First-principles data

According to HSE06 + spin-orbit coupling, the junction between GaAs1−xSbx (x = 0.0625) and Ge, (110) orientation, at the in-plane lattice constant of Ge has a hole barrier from the first layer into the second of -0.463 eV, a theoretical first layer's gap of 1.147 eV and a theoretical second layer's gap of 0.716 eV.
According to a dielectric-dependent hybrid + spin-orbit coupling, NaTaO3/BaTiO3 on SrTiO3(001) has a hole barrier from the first layer into the second of -0.640 eV, a theoretical first layer's gap of 4.452 eV and a theoretical second layer's gap of 3.203 eV.